## aqueous conversion of [MoO(C2H4NO2)(OH)2(H2O)] (distorted octahedral, doublet, ligand bound by 1 amine N and 1 carboxyl O) to [MoO(C2H4NO2)(OH)2] (square pyramidal, doublet, ligand bound by 1 amine N and 1 carboxyl O), balanced by liquid water; ligand, in any protonation state: glycinate
PBE0-D3(BJ)/SMD//B3LYP-D4 with no outer waters results
remark: not checked against measurements
standard free energy change ΔG° at 25 °C: -18.6 kJ mol⁻¹

## Ta substituting for Al at the Σ5 (310)[001] symmetric tilt grain boundary in θ-CuAl2, substituting for Al 1.6 Å from the boundary plane, one solute atom per 0.91 nm²
DFT (r2SCAN) results
remark: not checked against measurements
energy of the segregated solute minus that of the solute on a substitutional site in bulk CuAl2: 0.08 eV

## OH-terminated α-cristobalite SiO2(101) with 4.9 single Si-OH groups per nm², band of the Hf-Cl stretch of Cl bonded to Hf (the higher in wavenumber of 2 such; one mode per cell) at the reacting site after the step O-HfCl3* + MeOH → O-HfCl2(OMe)* + HCl (earlier: HfCl4 binds at O-H and loses Cl as HCl), slab model with a cell area of 1.6 nm²
r2SCAN+rVV10 results
remark: such values missed their lab check in r2SCAN+rVV10; the product may have lower forms; less sure, as it couples to atoms that were held
harmonic vibrational frequency: 370 1/cm
harmonic wavenumber with deuterium substituted for hydrogen: 369 1/cm

## (2×1)-reconstructed Si(100) surface with one Si–OH and one Si–H per dimer, all Si–OH on the same side of the row, surface Si atom (bonded to 2 Si, and to N and Co of the adsorbate; 1.5 Å below the adsorbate-free surface's top heavy atom) beside reacted Co(CO)3(NO) (turned into C3HCoNO4 (with H from the slab, on Si)), at a coverage of 0.85/nm²
HSE06 ΔSCF on r2SCAN+rVV10 geometries results
remark: its lab check passed, but had no case like this; the surface is metastable, as it has a lower form; other products may be lower
EB(Si 2p3/2) (adsorbate-free surface E_vac = 0, calibrated to one experimental line): 104.54 eV
Si 2p3/2 binding energy shift relative to the substrate peak: 0.86 eV

## monoclinic hafnium dioxide, (Ti_Hf + Mg_Hf) complex, total spin moment of 0 μB in the -2 charge state and 1 μB in the -3 charge state
DFT (r2SCAN) results
remark: the pair isn't bound at some charges; such barriers missed their lab check, and real ones can be far lower
classical thermal barrier for electron capture from the 1D configuration-coordinate model, starting charge state -2: 0.01 eV
activation barrier for capture of an electron at charge -2, Marcus model: 0.01 eV

## bare (0001)-oriented slab of hexagonal La2O3, Cl atom (in Cl2HSi; bonded to Si, and to La of the surface; one of 2 alike) of reacted SiHCl3 (split into Cl2HSi (on La and O) and Cl (on La)), at a coverage of 0.83/nm²
r2SCAN ΔSCF on r2SCAN+rVV10 geometries results
remark: not checked against measurements; other products may be lower; a little less sure, as it converged slowly
Cl 2p3/2 binding energy shift relative to Cl bonded to Si in gas-phase SiHCl3: -1.87 eV
final-state component ΔE_final of the Cl 2p3/2 shift from Cl bonded to Si in SiHCl3 gas: -1.19 eV

## amorphous In-Zn-O with In:Zn = 1:5, Zn atom (bonded to 4 O; 3.28 Å from the defect) at an O vacancy (charge +2; the missing O was bonded to 4 Zn; nearest metals Zn at 2.0 Å, Zn at 2.1 Å, Zn at 2.3 Å, Zn at 2.5 Å and Zn at 3.3 Å)
DFT (r2SCAN) results
remark: not checked against measurements; a learned potential made the glass; includes a lasting rearrangement of the glass; without the cell's charged background, about 0.2 eV higher per unit of positive charge; with the core hole its sign may differ
initial-state zinc 1s core-electron binding energy minus its mean value in the film without defects: 0.14 eV
Zn 1s BE shift (initial state only, same atom, defective minus pristine): 0.10 eV

## cadmium(II) selenide (CdSe) (F-43m, No. 216), [110] tensile deformation with full transverse and shear relaxation
DFT-PBEsol results
remark: the same calculation in r2SCAN missed its lab check
tensile σ_ideal (first true-stress peak): 5.24 GPa